Simulation summary

We ran the study of a defect (r2SCAN, against HSE06's band edges) on interstitial N in Ca3Mg2Cu2P4 (P-3m1) and found that its defect's formation energy in mid-gap, under the growth that favours it is 1.91 eV and its interstitial's formation energy in mid-gap, from its element is 0.71 eV.
We ran the study of a defect (r2SCAN, against HSE06's band edges, with one trapped carrier's self-interaction removed) on a Ge dopant on a Ta site (Ge_Ta) in TaLi₅O₅ (C2/m) and found that its defect's formation energy in mid-gap, under the growth that favours it is 0.38 eV.